First-principles data

* A15 IrNb3: RPBE net magnetic moment 0.00 μB/atom